DFT results

Formula; Symmetry; System; Theory; Bond length C-Re (at the defect) [Å]
molybdenite (MoS2); P6_3/mmc, No. 194; Re_Mo-C_S, 2H, expt. lattice constants, q = -1, Cs defect symmetry; hybrid DFT (HSE06); 1.954